Calculated properties

With PBEsol ΔSCF on r2SCAN+rVV10 geometries, we obtain for an O atom (in a molecule with no bond to the surface; bonded to S; accepting 2 H bonds from O) of intact adsorbed MeSO3H on silanol-terminated SiO2 (α-cristobalite, (101) face) with 4.9 single ≡Si–OH sites per nm² (coverage 0.61 per nm²) (remark: its lab check passed, but had no case like this) a core-level O 1s binding energy (from the vacuum level of the adsorbate-free surface, calibrated to one measured line) of 538.02 eV and a core-level O 1s binding-energy shift (relative to the substrate's own line) of 0.08 eV.
With HSE06 ΔSCF on r2SCAN+rVV10 geometries, we obtain for a surface O atom (bonded to 3 Hf, and to Hf of the adsorbate; 1.2 Å below the adsorbate-free surface's top heavy atom) beside the adsorbed product of the step O-H* + Hf(NEt2)4 → O-Hf(NEt2)3* + HNEt2 on hydroxylated m-HfO2(-111) slab with 2.3 singly coordinated and 2.3 bridge-bonded OH groups per nm² of surface (coverage 0.76 per nm²) (remark: its lab check passed, but had no case like this; the product may have lower forms) a core-level O 1s binding energy (from the vacuum level of the adsorbate-free surface, calibrated to one measured line) of 535.09 eV and a core-level O 1s binding-energy shift (relative to the substrate's own line) of -0.11 eV.